First-principles data

formula; system; functional; remark; log10(r_net / s⁻¹) per site at 250 °C, competing reactions neglected; log10(r_net / s⁻¹) per site at 400 °C, competing reactions neglected; log10(r_net / s⁻¹) per site at 550 °C, competing reactions neglected
amorphous SiO2 with 4.1 OH per nm²; "reaction [C2H5O]* + MoOCl4 → Cl* + [C2H5O]MoOCl3 at a full inhibitor layer of ethanol (bound by EtOH + OH* → C2H5O* + H2O; 3.4 per nm²), less one molecule per cell,, 1.45 nm² cell, gas at 10 Pa"; transition-state theory on ωB97M-V//r2SCAN+rVV10; "not checked against measurements; one patch of a glass that a learned potential made; the slab has a lower form; with estimated vibrations"; -4.4; -3.7; -3.2